Si2CGe in Pmn2_1, No. 31, (100) slab, t_film = 10.1 Å
functional: SevenNet-0 (machine-learned potential)
E_surf: 0.84 J m-2